The band of the Si-H stretch of SiH bonded to three Si (one mode per cell) at the reacting site before the step Si-H* + Si(nPr)(OMe)3 → Si-Si(nPr)(OMe)2* + MeOH on Si(100)-(2×1), with one H on each dimer atom (1.2 nm² cell) was studied in GGA-PBEsol (remark: not checked against measurements; rough, from few k-points), where its total in-plane IR intensity per cell (both components added) equals 19 km/mol. Within rev-vdW-DF2, the band of the Si-C stretch of CH2 bonded to C and Si (mixed with the skeletal bend at Si bonded to C, two Cl and O; one mode per cell) at the reacting site after the step O-H* + Si(nPr)Cl3 → O-Si(nPr)Cl2* + HCl on a-SiO2 terminated by OH at an areal density of 4.1 nm⁻² (1.5 nm² cell) (remark: not checked against measurements; one small patch, and a learned potential made the glass; the product may have lower forms) is found to have an infrared intensity I_⊥ (per cell, field perpendicular to the surface plane) of 2.2 km/mol.